Calculated properties

Cd5MgS4Se2 (space group P-3m1, trigonal) by PET-OMAD-S (machine-learned potential) => lowest ω_opt(Γ) (< 0 if imaginary) 41.14 cm^-1
polonium dioxide (space group Fm-3m, cubic), +2% biaxial strain in the (001) plane by DFT (r2SCAN) => lowest ω_opt(Γ) (< 0 if imaginary) -77.09 cm^-1
Ga2Ni2Sn (space group P-3m1, trigonal), -4.5% biaxial strain in the (0001) plane, other dimensions held by HSE03 => lowest ω_opt(Γ) (< 0 if imaginary) 134.7 cm^-1
ordered TiCd0.75Hg0.25 (space group I4/mmm, tetragonal) by hybrid DFT (HSE06) => lowest ω_opt(Γ) (< 0 if imaginary) 75.04 cm^-1
OTe3Zn4 (space group P-43m, cubic), +3% biaxial strain in the (001) plane, other dimensions held by DFT (PBEsol) => lowest ω_opt(Γ) (< 0 if imaginary) 54.37 cm^-1
Cd4MgSe5TeZn (space group Cm, monoclinic), -1% biaxial strain in the (001) plane by hybrid DFT (HSE06) => lowest ω_opt(Γ) (< 0 if imaginary) 35.89 cm^-1
scheelite scandium vanadate, -1.5% biaxial strain in the (001) plane by r2SCAN+D3(BJ) => lowest ω_opt(Γ) (< 0 if imaginary) 178.7 cm^-1, mean clamped-ion dielectric constant 5.541, mean long-wavelength refractive index 2.354, extraordinary minus ordinary refractive index -0.160
GeMn2 (space group P6_3/mmc, hexagonal), -1% biaxial strain in the (0001) plane by DFT (r2SCAN) => lowest ω_opt(Γ) (< 0 if imaginary) 124.9 cm^-1
IInO6Ra (space group P312, trigonal) by DFT (PBEsol) => lowest ω_opt(Γ) (< 0 if imaginary) 78.03 cm^-1, mean clamped-ion dielectric constant 3.505, mean long-wavelength refractive index 1.872
FePtAl2 (space group P4/mmm) by EAM (force field) => lowest ω_opt(Γ) (< 0 if imaginary) 108.1 cm^-1
ordered Hg0.5Mg0.5Se0.75Te0.25 (space group P-4m2, tetragonal), -0.8% biaxial strain in the (100) plane by DFT (r2SCAN) => lowest ω_opt(Γ) (< 0 if imaginary) 11.11 cm^-1
As2OSSe (space group P1, triclinic) by HSE06+D3(BJ) => lowest ω_opt(Γ) (< 0 if imaginary) 50.08 cm^-1
InGa2Al3P6 (space group P-4m2), at 0.5 GPa by DFT (r2SCAN) => lowest ω_opt(Γ) (< 0 if imaginary) 64.95 cm^-1, average lattice thermal conductivity at 300 K 33.41 W/m·K, κL perpendicular to c at 300 K 39.59 W/m·K, phonon thermal conductivity along the c-axis at 300 K 21.04 W/m·K, isotropic average of the lattice thermal conductivity tensor at 300 K in the absence of isotopic disorder 33.95 W/m·K
velikite (Cu2HgS4Sn), -1% uniaxial strain along [110] by PET-OMat-S (machine-learned potential) => lowest ω_opt(Γ) (< 0 if imaginary) 43.81 cm^-1
LaPdCu2 (space group R3m) by hybrid DFT (HSE06) => lowest ω_opt(Γ) (< 0 if imaginary) 69.58 cm^-1
ordered Hg0.8Cd0.2Se0.2Te0.8 (space group R3m, rhombohedral), +1.2% shear strain between [11-20] and [0001] by DFT (PBEsol) => lowest ω_opt(Γ) (< 0 if imaginary) 15.96 cm^-1